DFT results

formula	symmetry	theory	remark	result
Cl<sub>6</sub>Rb<sub>2</sub>Sb	I4<sub>1</sub>/amd, tetragonal	HSEsol	-	heat of formation -1.5 eV atom⁻¹
K3Se2Cl	P-62m	HSEsol	-	mean atomic volume 34 A^3/atom
CaHgIn intermetallic	P6<sub>3</sub>/mmc, hexagonal	r²SCAN	-	mean atomic volume 26 A^3/atom
Rb2Eu2OTe2	I4/mmm	r²SCAN+rVV10	the magnetic order is undecided	max. atomic moment 6.71 Bohr magnetons; μ<sub>0M</sub> 0.72 T; unsigned degree of spin polarisation at E<sub>F</sub> 100 %; energy advantage of parallel spin alignment over the best alternative arrangement 0.0 meV per magnetic atom
CoVO(AsO4)	C2/c	r²SCAN	-	calculated min. direct gap 0.53 eV
LiCaBi intermetallic	F-43m, cubic	r²SCAN+rVV10	-	mean atomic volume 31 A^3/atom
LaMn<sub>2</sub>As<sub>2</sub> (lanthanum manganese arsenide)	I4/mmm, tetragonal	GGA-PBE	-	net spin moment 0.0 μ_B/atom
La<sub>2</sub>NiCrO<sub>6</sub> (lanthanum nickel chromium oxide)	P2<sub>1</sub>/c, monoclinic	r²SCAN+U	-	heat of formation -2.9 eV atom⁻¹
B<sub>2</sub>ClH<sub>5</sub>	P2<sub>1</sub>, monoclinic	r²SCAN+D4	-	mean atomic volume 13 A^3/atom
Ni2CoS4	Imma	r²SCAN	-	net spin moment 0.0 μ_B/atom
spinel Co<sub>2</sub>O<sub>4</sub>Ti	Fd-3m, cubic	r²SCAN+rVV10	-	mean atomic volume 11 A^3/atom
CsFe<sub>3</sub>O<sub>4</sub> (cesium iron oxide)	I4<sub>1</sub>/amd, tetragonal	r²SCAN+U	-	net spin moment 0.0 μ_B/atom
LaIr5	P6/mmm	r²SCAN	-	heat of formation -0.3 eV atom⁻¹
Ti3V3BP2	P-62m	r²SCAN	-	net spin moment 0.3 μ_B/atom
Cr2RuO6	P42/mnm	GGA-PBE	-	mean atomic volume 10 A^3/atom
Cs<sub>3</sub>FeO<sub>3</sub> (cesium iron oxide)	C2/m, monoclinic	r²SCAN+rVV10	-	mean atomic volume 23 A^3/atom